First-principles data

crystal & symmetry & method & result \\
\hline
Cs3Li2PuBr8 & P-3m1, #164 & r2SCAN+U & sizes of spin moments (with spin-orbit coupling, Pu) 4.63 μB; net spin moment (with spin-orbit coupling) 4.86 μB per formula unit \\
LiFe(SeO4)2 & C2/m & HSE06 hybrid DFT & calculated least direct gap 3.51 eV \\
V8GaC4 & C2/m, #12 & r2SCAN meta-GGA & mean Bader basin volume (V) 10.3 Å³; mean Bader basin volume (Ga) 19.2 Å³; mean Bader basin volume (C) 10.7 Å³ \\
Ca5Te3O14 & Cmce & r2SCAN meta-GGA & energy above hull 0.0 meV/atom; cohesive energy 4.86 eV/atom; density 4.71 g/cm³; formation energy with spin-orbit coupling -2.261 eV/atom \\
Hg4SeS3 & Pmn2_1, #31 & r2SCAN+rVV10 & mean Bader charge (Hg) 0.56 e; mean Bader charge (Se) -0.45 e; mean Bader charge (S) -0.59 e \\
La6Au5In & Immm, #71 & r2SCAN meta-GGA & unscreened plasma energy of free electrons 3.74 eV; least unscreened plasma energy over polarisations 3.44 eV; lowest plasmon 11.62 eV; plasmonic quality −ε1/ε2 at 633 nm 0.39; sunlight absorbed by an opaque piece 38 %; daylight through a 10 nm film 30 % \\
Ti4Ge2CO & P-3m1 & r2SCAN meta-GGA & plasma frequency 3.87 eV; rms Fermi velocity 3.94 ×10⁵ m/s; resistivity times mean free path 15.0 ×10⁻¹⁶ Ω m²; lowest plasma frequency 2.75 eV; highest plasma frequency 4.33 eV; resistivity times mean free path along best axis 12.2 ×10⁻¹⁶ Ω m² \\
selenium monochloride & P2_1/c, #14 & r2SCAN+rVV10 & energy above hull 41 meV/atom; cohesive energy 2.30 eV/atom; density 3.31 g/cm³ \\